* Cu₇P (Fm3̄m): HSE12 N(E) within ~0.2 eV of EF 0.172 states/eV per atom
* ZrTiAs2O (C2/m): HSE06 hybrid DFT N(E) within ~0.2 eV of EF 0.142 states/eV per atom